First-principles data

amorphous phase of In-Ga-Zn-O with 1:1:2 cation stoichiometry, O atom (bonded to 1 Ga and 3 Zn; 2.73 Å from the defect) at interstitial H (charge -1; as H on metal; nearest metals Zn at 1.5 Å, In at 2.0 Å, In at 3.3 Å, Zn at 3.6 Å and In at 3.7 Å) by r2SCAN meta-GGA (remark: such values missed their lab check; a learned potential made the glass; usually not the lowest form at this charge; includes a lasting rearrangement of the glass) => quadrupole coupling C_Q of ¹⁷O 3.35 MHz, field-gradient asymmetry η 0.46
amorphous SiO2 with 1.4 free OH per nm², one impact of a neutral 50 eV Ar atom, incident at 75° from the normal, on a line that passes 1.57 Å from O 0.6 Å below the top and 1.87 Å from O 0.4 Å below the top, slab at 0 K, depths below the host's highest atom, negative above it by r2SCAN molecular dynamics (remark: one trajectory, not a mean; a learned potential made the glass) => gain in potential energy (at 0.8 fs) -0.01 eV, gain in potential energy (at 5 fs) -0.01 eV, gain in potential energy (at 9.2 fs) 0.02 eV, gain in potential energy (at 13.4 fs) 0.27 eV, gain in potential energy (at 17.6 fs) 1.62 eV, gain in potential energy (at 21.9 fs) 4.57 eV
tetragonal dicopper antimonide (Cu2Sb) [P4/nmm, No. 129], relaxed using the r2SCAN functional by DFT (PBEsol) => mean Fermi velocity 9.68 ×10⁵ m/s
tetragonal SnNi2Zr2 [P4/mbm, No. 127] by r2SCAN + SOC (remark: not checked against measurements; the lattice has imaginary phonons at 295 K in one or more functionals) => ballistic conductance per area (across the (001) plane) 0.717 ×10¹⁵ S/m², ballistic conductance per area (across the (100) plane) 0.277 ×10¹⁵ S/m², ballistic conductance per area (across the (110) plane) 0.266 ×10¹⁵ S/m², ballistic conductance per area (across the (101) plane) 0.656 ×10¹⁵ S/m², ballistic conductance per area (across the (111) plane) 0.610 ×10¹⁵ S/m², ballistic conductance per area (mean over all planes) 0.448 ×10¹⁵ S/m²
ruthenium (0001) surface with an ordered (2×2) oxygen adlayer in hcp hollows at 1/4 monolayer coverage, reaction MoOCl4 → MoCl4* + O*, surface cell area 1.01 nm², p = 10 Pa by transition-state theory on r2SCAN+rVV10 (remark: this method missed its lab check on sticking probabilities; a higher saddle may lie on the way; the product can fall back, so it assumes a further step that takes 1 s; with estimated vibrations) => log10 of the net rate per site in s⁻¹, ignoring competing reactions (150 °C) -1.3, log10 of the net rate per site in s⁻¹, ignoring competing reactions (250 °C) -0.9, log10 of the net rate per site in s⁻¹, ignoring competing reactions (350 °C) -0.6, log10 of the net rate per site in s⁻¹, ignoring competing reactions (450 °C) -0.4
zinc-blende GaAs [F-43m], vacancy of As next to a vacancy of Ga, charge -2, atom: As with 3 Ga at 2.41 to 2.42 Å, 2.2 Å from the defect by HSE06 ΔSCF on r2SCAN geometries (remark: such values missed their lab check; one k-point can split like atoms by about 0.3 eV) => core-level As 3d binding-energy shift (relative to the perfect crystal) -1.21 eV
amorphous Ta2O5 film surface with an areal OH density of 4.7/nm², reaction Ru(tmm)(CO)3 → Ru(tmm)(CO)2* + CO (Ru(tmm)(CO)3 = tricarbonyl(trimethylenemethane)ruthenium) at a full inhibitor layer of trimethoxy(propyl)silane (bound by Si(nPr)(OMe)3 + H* → SiC5H13O2* + CH4O; 1.6 per nm²), surface cell area 1.27 nm², p = 10 Pa by transition-state theory on r2SCAN+rVV10 (remark: not checked against measurements; an unconfirmed saddle; one patch of a glass that a learned potential made; the slab has a lower form; with estimated vibrations) => Arrhenius activation energy of the reaction from the adsorbed state (250 °C) 1.68 eV, log10 of the prefactor of the reaction from the adsorbed state in s⁻¹ (250 °C) 12.8, log10 of the rate constant of the reaction from the adsorbed state in s⁻¹ (250 °C) -3.4, log10 of the reverse rate constant in s⁻¹ (250 °C) 7.7, log10 of the reaction probability per collision (250 °C) -15.3
2L α-In2Se3 (AbBcA/BaCcB, tetrahedral sides outward), -2% in-plane biaxial strain, sites labeled bottom to top, uppercase for anions and lowercase for cations by r2SCAN+rVV10 (remark: not checked against measurements; a layer's own planes slip at some shifts, so it may keep its form only by symmetry) => valence band maximum relative to the vacuum above (at 0.26 of the way from Γ to M) -5.128 eV, share of the valence band maximum on layer 1 from the bottom 56 %, share of the valence band maximum on layer 2 from the bottom 44 %, conduction band minimum relative to the vacuum above (at Γ) -4.065 eV, share of the conduction band minimum on layer 1 from the bottom 49 %, share of the conduction band minimum on layer 2 from the bottom 51 %
amorphous In-Ga-Zn oxide (In:Ga:Zn = 1:3:6), In atom (bonded to 5 O at 2.05 to 2.31 Å), defect-free, quenched sample 4 by r2SCAN with semicore states (remark: such values missed their lab check, which had only other elements; a learned potential made the glass) => quadrupole coupling C_Q of ¹¹⁵In 354 MHz
wurtzite GaN with Sc on 16.7% of the cation sites, (0001) film at 0% biaxial strain, one quasi-random Ga40Sc8N48 cell by DFT-LDA (remark: not checked against measurements) => longitudinal sound speed along c at open circuit 7.54 km/s
V–Ga pair (neutral atoms, isolated), lowest state found, head-on (180° c.m. scattering), c.m. energies by scalar-relativistic r2SCAN (remark: not checked against measurements) => distance of closest approach (at 300 eV) 0.745 Å, distance of closest approach (at 1000 eV) 0.528 Å, distance of closest approach (at 3000 eV) 0.3696 Å
atomic Cl on Rh(111) by optB88-vdW//rev-vdW-DF2 (remark: the same calculation in rev-vdW-DF2 missed its lab check) => adsorption energy (negative if bound) -3.52 eV, formation energy (against HCl(g) and H2(g)) -1.32 eV
reaction MoH2Cp2* → MoH2(Cp)* + (Cp)* on Si-terminated hexagonal MoSi2(10-11) by harmonic transition-state theory on rev-vdW-DF2 (remark: this method missed its lab check on barriers; DFT didn't follow the whole path) => log10 of the forward rate constant in s⁻¹ (200 °C) 1.7, log10 of the forward rate constant in s⁻¹ (300 °C) 3.8, log10 of the forward rate constant in s⁻¹ (400 °C) 5.3, log10 of the backward rate constant in s⁻¹ (300 °C, per site at unit coverages) -10.6, log10 of the reaction probability per collision from the gas (300 °C) -2.8
amorphous phase of In-Ga-Zn-O with 2:1:1 cation stoichiometry, O atom (bonded to 3 In and 1 Zn at 2.00 to 2.32 Å), quenched structure 6, no defects by r2SCAN meta-GGA (remark: such values missed their lab check; a learned potential made the glass) => quadrupole coupling C_Q of ¹⁷O -3.07 MHz, field-gradient asymmetry η 0.36
electron-induced loss of a singly charged hydrogen cation from gas-phase TaHF4 leaving neutral TaF4 and 2 free electrons by PBE0-D3(BJ)//ωB97X-D3(BJ) (remark: not checked against measurements) => thermochemical threshold energy at 0 K 16.45 eV
gas-phase reaction Pt(EtCp)Me3 → PtMe3 + EtCp by PBE0-D3(BJ) (remark: not checked against measurements) => bond dissociation enthalpy at 298 K 293.9 kJ/mol, reaction entropy at 298 K and 1 bar 225 J/(mol K)